Simulation summary

| Compound | Case | Theory | Remark | Result |
|---|---|---|---|---|
| a-InGaZnO (In:Ga:Zn = 1:4:1) | Zn atom (bonded to 5 O; 3.80 Å from the defect) at interstitial H (charge +1; as a hydroxyl; nearest metals Zn at 2.5 Å, Ga at 2.5 Å, Ga at 2.6 Å, Zn at 2.6 Å and Ga at 2.7 Å) | DFT (r2SCAN) | such values missed their lab check; a learned potential made the glass; the sign means little, as η is near 1 | ⁶⁷Zn quadrupole coupling constant (C_Q) 10.6 MHz; ηQ 0.92 |
| amorphous gallium-zinc oxide (1:1 Ga:Zn) | Zn atom (bonded to 4 O; 3.78 Å from the defect) at an O vacancy (charge +2; the missing O was bonded to 2 Ga and 1 Zn; nearest metals Ga at 3.0 Å, Zn at 3.0 Å, Ga at 3.0 Å, Ga at 3.0 Å and Ga at 3.7 Å) | DFT (r2SCAN) | such values missed their lab check; a learned potential made the glass; includes a lasting rearrangement of the glass | ⁶⁷Zn quadrupole coupling constant (C_Q) 13.7 MHz; ηQ 0.15 |
| amorphous gallium-zinc oxide (2:1 Ga:Zn) | Zn atom (bonded to 4 O; 3.32 Å from the defect) at an O vacancy with one H 3.4 Å away (charge +1; as H on metal; the missing O was bonded to 2 Ga and 1 Zn; the metals nearest to the vacant site are Ga at 1.7 Å, Ga at 2.0 Å, Zn at 2.1 Å, Ga at 3.3 Å and Zn at 3.4 Å) | HSE06 on r2SCAN geometries | such values missed their lab check; a learned potential made the glass | ⁶⁷Zn quadrupole coupling constant (C_Q) -17.4 MHz |
| amorphous gallium-zinc oxide (1:5 Ga:Zn) | Zn atom (bonded to 4 O; 3.24 Å from the defect) at an O vacancy holding one H (charge -1; as H on metal; the missing O was bonded to 1 Ga and 3 Zn; nearest metals Ga at 1.7 Å, Zn at 1.8 Å, Zn at 2.3 Å, Zn at 2.6 Å and Zn at 3.1 Å) | LAK on r2SCAN geometries | such values missed their lab check; a learned potential made the glass; it may ionize in a larger cell; metals trap two of the electrons, and in HSE06 such forms are almost never as stable as charge +1 | ⁶⁷Zn quadrupole coupling constant (C_Q) 19.1 MHz |
| amorphous In-Zn oxide (In:Zn = 1:3) | Zn atom (neighbours O at 1.97, 1.98 and 2.00 Å; H at 1.61 Å; nearest metal Zn at 2.82 Å; 1.61 Å from the defect) at an O vacancy holding one H (charge +1; as H on metal; the missing O was bonded to 1 In and 3 Zn; nearest metals Zn at 1.7 Å, Zn at 2.2 Å, In at 2.2 Å, Zn at 2.5 Å and Zn at 3.2 Å) | HSE06 on r2SCAN geometries | such values missed their lab check; a learned potential made the glass | ⁶⁷Zn quadrupole coupling constant (C_Q) 21.0 MHz; ηQ 0.55 |
| amorphous In-Ga-Zn oxide (In:Ga:Zn = 1:3:2) | Zn atom (bonded to 4 O and 1 H; to 5 O without the defect; 1.85 Å from the defect) at an O vacancy with one H 3.9 Å away (charge -1; as H on metal; the missing O was bonded to 1 Ga and 3 Zn; the metals nearest to the vacant site are Ga at 1.6 Å, Zn at 1.6 Å, Ga at 2.0 Å, Ga at 3.2 Å and Ga at 3.3 Å) | LAK on r2SCAN geometries | such values missed their lab check; a learned potential made the glass; it may ionize in a larger cell; metals trap two of the electrons, and in HSE06 such forms are almost never as stable as charge +1 | ⁶⁷Zn quadrupole coupling constant (C_Q) -27.4 MHz |
| amorphous indium-zinc oxide (5:1 In:Zn) | Zn atom (bonded to 4 O at 1.92 to 2.22 Å), defect-free, quenched sample 5 | HSE06 on r2SCAN geometries | such values missed their lab check; a learned potential made the glass | ⁶⁷Zn quadrupole coupling constant (C_Q) 28.1 MHz |
| amorphous In-Ga-Zn oxide (In:Ga:Zn = 1:3:6) | Zn atom (bonded to 4 O at 1.91 to 2.00 Å), defect-free, quenched sample 6 | HSE06 on r2SCAN geometries | such values missed their lab check; a learned potential made the glass; the sign means little, as η is near 1 | ⁶⁷Zn quadrupole coupling constant (C_Q) -12.3 MHz |